Computed values

Task: estimate the rev-vdW-DF2 result for bond scission in Ta(HCl)(NH)Cl4* to give Ta(NH)Cl4* and HCl* on the N-terminated ε-TaN(10-11) slab (remark: a lower path, on which other bonds change too, may exist; a reactant or product has no intact minimum; further bonds break past the saddle).
Answer: breaking Ta-Cl bond distance at the TS 3.95 Å, imaginary frequency of the transition state (magnitude, rigid slab) 32 1/cm, transition-state net Bader charge of the adsorbate -1.47 e and change in forward activation energy on including zero-point energy 0.01 eV